Simulation summary

| Formula | Case | Theory | Remark | Result |
|---|---|---|---|---|
| GeSe₂ (amorphous) | one HCl molecule | transition-state theory on r2SCAN on r2SCAN+rVV10 geometries | not checked against measurements; a learned potential made the glass; uncertain by an order of magnitude or more; a real film may be far more permeable; in some cells the gas only turns or shifts at the saddle, or the barrier is only a lower bound for its path, or a lower path may be missing, or the top is approximate, as no saddle converged, or one of the path's saddles is unconfirmed, so the barrier may be too low | base-10 logarithm of the dilute-gas permeability P in mol/(m s Pa) at 200 °C, median across 5 cells -23.6; base-10 logarithm of the dilute-gas permeability P in mol/(m s Pa) at 400 °C, median across 5 cells -21.0 |
| HfAl₂O₅ (amorphous) | one Kr atom, at one cell's bottleneck, in a ring of 1 Al, 4 Hf and 5 O atoms, centred 1.61 Å from the nearest atom of the undisturbed glass, closest contact Kr to Al 2.43 Å | transition-state theory on r2SCAN+rVV10 | not checked against measurements; a learned potential made the glass; bonds of the glass change; a lower path may be missing; uncertain by an order of magnitude or more; a real film may be far more permeable | decimal logarithm of the permeability P (mol m⁻¹ s⁻¹ Pa⁻¹) of that simulation cell in the dilute-gas limit at 25 °C -143.1; decimal logarithm of the permeability P (mol m⁻¹ s⁻¹ Pa⁻¹) of that simulation cell in the dilute-gas limit at 200 °C -95.5; decimal logarithm of the permeability P (mol m⁻¹ s⁻¹ Pa⁻¹) of that simulation cell in the dilute-gas limit at 400 °C -71.4 |
| amorphous GeS2 | one CO2 molecule | transition-state theory on r2SCAN+rVV10 | not checked against measurements; a learned potential made the glass; uncertain by an order of magnitude or more; a real film may be far more permeable; in some cells the barrier is only a lower bound for its path | base-10 logarithm of the dilute-gas permeability P in mol/(m s Pa) at 200 °C, median across 5 cells -18.9; base-10 logarithm of the dilute-gas permeability P in mol/(m s Pa) at 400 °C, median across 5 cells -17.8 |
| LaAlO₃ (amorphous) | one H2O molecule | transition-state theory on PBE0-D3(BJ) on r2SCAN+rVV10 geometries | not checked against measurements; a learned potential made the glass; for the intact gas, which may also react with the glass; may be too low, as a cell with no path isn't counted; uncertain by an order of magnitude or more; a real film may be far more permeable; in some cells the gas reacts beyond the saddle, or one of the path's saddles is unconfirmed, so the barrier may be too low, or a lower path may be missing | log₁₀ P in mol/(m·s·Pa) at 200 °C (dilute gas, median over one cell) -33.6; log₁₀ P in mol/(m·s·Pa) at 400 °C (dilute gas, median over one cell) -28.6 |
| GeSe (amorphous) | one He atom, at one cell's bottleneck, centred 2.15 Å from the nearest atom of the undisturbed glass, closest contact He to Se 2.60 Å | transition-state theory on r2SCAN+rVV10 | not checked against measurements; a learned potential made the glass; uncertain by an order of magnitude or more; a real film may be far more permeable | decimal logarithm of the permeability P (mol m⁻¹ s⁻¹ Pa⁻¹) of that simulation cell in the dilute-gas limit at 25 °C -23.5; decimal logarithm of the permeability P (mol m⁻¹ s⁻¹ Pa⁻¹) of that simulation cell in the dilute-gas limit at 200 °C -19.7; decimal logarithm of the permeability P (mol m⁻¹ s⁻¹ Pa⁻¹) of that simulation cell in the dilute-gas limit at 400 °C -17.8 |
| Nb₂O₅ (amorphous) | one H2O molecule, at one cell's bottleneck, in a ring of 8 Nb and 8 O atoms, centred 2.13 Å from the nearest atom of the undisturbed glass, closest contact H to O 1.68 Å | transition-state theory on r2SCAN+rVV10 | not checked against measurements; a learned potential made the glass; for the intact gas, which may also react with the glass; the energy may include a settling of the glass; a lower path may be missing; uncertain by an order of magnitude or more; a real film may be far more permeable | decimal logarithm of the permeability P (mol m⁻¹ s⁻¹ Pa⁻¹) of that simulation cell in the dilute-gas limit at 200 °C -16.9; decimal logarithm of the permeability P (mol m⁻¹ s⁻¹ Pa⁻¹) of that simulation cell in the dilute-gas limit at 400 °C -16.4 |
| amorphous SiO2 of ordinary density, built by bond switching | one HF molecule, at one cell's bottleneck, in a ring of 7 Si and 7 O atoms, centred 2.38 Å from the nearest atom of the undisturbed glass, closest contact H to O 1.57 Å | transition-state theory on r2SCAN+rVV10 | not checked against measurements; the glass is a bond-switching model; may hold only below about 10^3 Pa; uncertain by an order of magnitude or more; a real film may be far more permeable | decimal logarithm of the permeability P (mol m⁻¹ s⁻¹ Pa⁻¹) of that simulation cell in the dilute-gas limit at 25 °C -13.0 |
| TiSi₂O₆ (amorphous) | one CO2 molecule | transition-state theory on PBE0-D3(BJ) on r2SCAN+rVV10 geometries | not checked against measurements; a learned potential made the glass; may hold only below about 10^3 Pa; for the intact gas, which may also react with the glass; uncertain by an order of magnitude or more; a real film may be far more permeable; in some cells counted from a lower form of the glass | base-10 logarithm of the dilute-gas permeability P in mol/(m s Pa) at 25 °C, median across 5 cells -34.5 |
| Si-rich hydrogenated amorphous silicon nitride (a-SiN:H, 13 at.% H, Si₅₂N₅₆H₁₆ supercell) | one NH3 molecule, at one cell's bottleneck, in a ring of 8 Si and 7 N atoms, centred 1.47 Å from the nearest atom of the undisturbed glass, closest contact H to H 1.57 Å | transition-state theory on r2SCAN+rVV10 | not checked against measurements; the glass is a bond-switching model; may hold only below about 10^5 Pa; for the intact gas, which may also react with the glass; one of the path's saddles is unconfirmed, so the barrier may be too low; a lower path may be missing; uncertain by an order of magnitude or more; a real film may be far more permeable | decimal logarithm of the permeability P (mol m⁻¹ s⁻¹ Pa⁻¹) of that simulation cell in the dilute-gas limit at 25 °C -71.9 |
| amorphous MgAl2O4 | one Kr atom | transition-state theory on PBE0-D3(BJ) on r2SCAN+rVV10 geometries | not checked against measurements; a learned potential made the glass; uncertain by an order of magnitude or more; a real film may be far more permeable; in some cells a lower path may be missing, or the top is approximate, as no saddle converged | base-10 logarithm of the dilute-gas permeability P in mol/(m s Pa) at 25 °C, median across 5 cells -108.1; base-10 logarithm of the dilute-gas permeability P in mol/(m s Pa) at 200 °C, median across 5 cells -73.5; base-10 logarithm of the dilute-gas permeability P in mol/(m s Pa) at 400 °C, median across 5 cells -55.9 |
| a-SiO_x with x = 1.5 (simulation cell: Si₄₄O₆₆) | one triplet O2 molecule, at one cell's bottleneck, in a ring of 7 Si and 5 O atoms, centred 2.14 Å from the nearest atom of the undisturbed glass, closest contact O to O 2.55 Å | transition-state theory on r2SCAN+rVV10 | not checked against measurements; the glass is a bond-switching model; the search can miss sites where the gas takes an electron or reacts; uncertain by an order of magnitude or more; a real film may be far more permeable | decimal logarithm of the permeability P (mol m⁻¹ s⁻¹ Pa⁻¹) of that simulation cell in the dilute-gas limit at 25 °C -25.0; decimal logarithm of the permeability P (mol m⁻¹ s⁻¹ Pa⁻¹) of that simulation cell in the dilute-gas limit at 200 °C -21.4; decimal logarithm of the permeability P (mol m⁻¹ s⁻¹ Pa⁻¹) of that simulation cell in the dilute-gas limit at 400 °C -19.6; decimal logarithm of the permeability P (mol m⁻¹ s⁻¹ Pa⁻¹) of that simulation cell in the dilute-gas limit at 900 °C -17.5 |
| SnO₂ (amorphous) | one H2O molecule | transition-state theory on r2SCAN+rVV10 | not checked against measurements; a learned potential made the glass; for the intact gas, which may also react with the glass; may be too low, as a cell with no path isn't counted; uncertain by an order of magnitude or more; a real film may be far more permeable; in some cells the barrier is only a lower bound for its path | log₁₀ P in mol/(m·s·Pa) at 200 °C (dilute gas, median over one cell) -43.5; log₁₀ P in mol/(m·s·Pa) at 400 °C (dilute gas, median over one cell) -35.5 |
| borosilicate glass with four B to 15 Si (modelled as Si30B8O72) | one H2O molecule, at one cell's bottleneck, in a ring of 8 Si, 2 B and 10 O atoms, centred 2.24 Å from the nearest atom of the undisturbed glass, closest contact H to O 2.07 Å | transition-state theory on r2SCAN+rVV10 | not checked against measurements; the glass is a bond-switching model; uncertain by an order of magnitude or more; a real film may be far more permeable | decimal logarithm of the permeability P (mol m⁻¹ s⁻¹ Pa⁻¹) of that simulation cell in the dilute-gas limit at 200 °C -13.5; decimal logarithm of the permeability P (mol m⁻¹ s⁻¹ Pa⁻¹) of that simulation cell in the dilute-gas limit at 400 °C -13.7; decimal logarithm of the permeability P (mol m⁻¹ s⁻¹ Pa⁻¹) of that simulation cell in the dilute-gas limit at 900 °C -13.8 |
| amorphous La2Si2O7 | one Kr atom, at one cell's bottleneck, centred 1.98 Å from the nearest atom of the undisturbed glass, closest contact Kr to O 2.78 Å | transition-state theory on r2SCAN+rVV10 | not checked against measurements; a learned potential made the glass; bonds of the glass change; the gas only turns or shifts at the saddle; a lower path may be missing; uncertain by an order of magnitude or more; a real film may be far more permeable | decimal logarithm of the permeability P (mol m⁻¹ s⁻¹ Pa⁻¹) of that simulation cell in the dilute-gas limit at 25 °C -71.3; decimal logarithm of the permeability P (mol m⁻¹ s⁻¹ Pa⁻¹) of that simulation cell in the dilute-gas limit at 200 °C -50.1; decimal logarithm of the permeability P (mol m⁻¹ s⁻¹ Pa⁻¹) of that simulation cell in the dilute-gas limit at 400 °C -39.4; decimal logarithm of the permeability P (mol m⁻¹ s⁻¹ Pa⁻¹) of that simulation cell in the dilute-gas limit at 900 °C -28.6 |
| As₂Se₃ (amorphous) | one N2 molecule, at one cell's bottleneck, centred 2.17 Å from the nearest atom of the undisturbed glass, closest contact N to As 2.96 Å | transition-state theory on r2SCAN+rVV10 | not checked against measurements; a learned potential made the glass; one of the path's saddles is unconfirmed, so the barrier may be too low; a lower path may be missing; the top is approximate, as no saddle converged; uncertain by an order of magnitude or more; a real film may be far more permeable | decimal logarithm of the permeability P (mol m⁻¹ s⁻¹ Pa⁻¹) of that simulation cell in the dilute-gas limit at 25 °C -31.6; decimal logarithm of the permeability P (mol m⁻¹ s⁻¹ Pa⁻¹) of that simulation cell in the dilute-gas limit at 200 °C -25.4; decimal logarithm of the permeability P (mol m⁻¹ s⁻¹ Pa⁻¹) of that simulation cell in the dilute-gas limit at 400 °C -22.1 |